{"formula": "CaSc2Te4", "sg": "P2/m", "case": "temperature: 300", "xc": "DFT-HSE06", "κph at room temperature along the most thermally conductive direction, from the BTE at the HSE06 level [W/(m K)]": 4.83, "HSE06-BTE average κ_lat at room temperature with no isotope scattering [W/(m K)]": 3.77, "4-phonon scattering normalised by total scattering for heat-transporting modes at room temperature (phonon Boltzmann equation, HSE06 hybrid DFT) [%]": 7.1, "phonon mean free path at 50% cumulative lattice thermal conductivity at room temperature (BTE, HSE06) [nm]": 24.2, "κ_lat (a axis, 300 K, HSE06 BTE) [W/(m K)]": 4.12, "HSE06-BTE κl ∥ b at room temperature [W/(m K)]": 4.83}
{"formula": "HgIn2O4", "sg": "Fd-3m", "case": "wavelength: 610, thickness: 2000, diameter: 50, bias: 3, gap: HSE06, bands: semilocal, hole mobility: 20", "xc": "AMSET (on r2SCAN's bands)", "remark": "with an input set by hand", "μn (photodiode) [cm2/V·s]": 293.3}
{"formula": "Sc2InN", "sg": "P63/mmc", "xc": "r2SCAN, from the Fermi surface", "average Drude plasma frequency [eV]": 4.23}
{"formula": "RbO3", "sg": "P21/c", "xc": "r2SCAN+U", "highest magnetic moment on any atom [Bohr magnetons]": 0.29, "magnetisation μ0M [T]": 0.00, "ferromagnetic stabilization energy relative to the lowest competing magnetic order [meV per magnetic atom]": -1}